DFT results

monoclinic HfO$_{2}$ (space group P2$_{1}$/c, No. 14), pair made of a Sr-for-Hf substitution and a C-for-O substitution, defect charge -2, O site with CN = 3, host d(O–Hf) = 2.04–2.14 Å by r2SCAN (remark: such values missed their lab check, which had only other elements; the frozen core may make Hf's shifts 10 to 20% too large) -> initial-state Hf 4f binding-energy shift from the perfect crystal (one atom 2.4 Å from the defect's centre) -1.17 eV, initial-state Hf 4f binding-energy shift from the perfect crystal (one atom 2.5 Å from the defect's centre) -0.93 eV, initial-state Hf 4f binding-energy shift from the perfect crystal (one atom 3.4 Å from the defect's centre) -0.55 eV
Mo (space group Im$\bar{3}$m, No. 229), randomly distributed Ti_Mo substitutional defects, concentration of 12.0 per 100 host sites, no thermal vibrations, isotropic average by LDA + Kubo-Greenwood on PBEsol geometries -> residual resistivity 8.7 μΩ cm, residual resistivity per defect concentration 0.72 μΩ cm per % of sites
hexagonal BN, pair made of a H interstitial and a B-on-N antisite, at the measured lattice, charge 0, spin 1/2, about Cs symmetry, nucleus: B with 3 N at 1.44 to 1.45 Å, 3.96 Å from the atom with the most spin, mean of 2 alike by r2SCAN on HSE06 geometries (remark: in a test radical the isotropic part was over 25% off the all-electron value) -> isotropic ¹¹B hyperfine coupling a 9.59 MHz, axial ¹¹B hyperfine coupling b (A∥ = a + 2b) 1.46 MHz
GeS$_{2}$ in the amorphous state, one NH3 molecule by PBE0-D3(BJ) on r2SCAN+rVV10 geometries (remark: not checked against measurements; a learned potential made the glass; in some cells one of the path's saddles is unconfirmed, so the barrier may be too low, or a lower path may be missing, or the barrier is only a lower bound for its path, or the top is approximate, as no saddle converged) -> barrier to permeation (highest point of the easiest path through the glass, relative to the free gas, median over 5 cells) -0.08 eV, barrier to diffusion (highest point of the easiest path through the glass, relative to the lowest site, median over 5 cells) 1.17 eV
bimolecular gas-phase insertion step SiF$_{2}$ + Pt(CH$_{3}$)$_{2}$(CO)$_{2}$ → Pt(SiF$_{2}$CH$_{3}$)(CH$_{3}$)(CO)$_{2}$ by PW6B95-D3(BJ)//ωB97X-D3(BJ) (remark: the same calculation in ωB97M-V missed its lab check on activation energies) -> activation enthalpy at 298 K (from separated reactants, singlet path) -0.2 kJ/mol
hydroxyl-covered monoclinic ZrO$_{2}$($\bar{1}$11) with a bridging OH density of 4.5 × 10¹⁴ cm⁻², Br atom (bonded to Hf; one of 2 alike) of intact adsorbed HfBr4, areal coverage of 0.75 per square nanometer by PBEsol ΔSCF on r2SCAN+rVV10 geometries (remark: not checked against measurements; a bond of the surface opens) -> core-level Br 3d5/2 binding-energy shift (relative to Br bonded to Hf in gaseous HfBr4) -2.95 eV
hexagonal La2O3 (space group P-3m1), Zr on La's site next to interstitial O, charge +2, spin 1/2, about C1 symmetry, nucleus: La with 8 O at 2.30 to 2.88 Å, 2.88 Å from the atom with the most spin by PBEsol on HSE06 geometries -> net spin on the atom (in its Voronoi cell) -0.002 electrons
Cu$_{2}$O (space group Pn$\bar{3}$m, No. 224), pair made of a H interstitial and a Cl-for-O substitution, charge -2, C1 symmetry, atom: the defect's H, with 4 Cu as neighbours by r2SCAN (remark: the structure may be metastable in r2SCAN) -> single-atom (Einstein) wavenumber (stiffest axis, with all other atoms held) 1606 cm-1, single-atom (Einstein) wavenumber (middle axis, with all other atoms held) 1145 cm-1, single-atom (Einstein) wavenumber (softest axis, with all other atoms held) 909 cm-1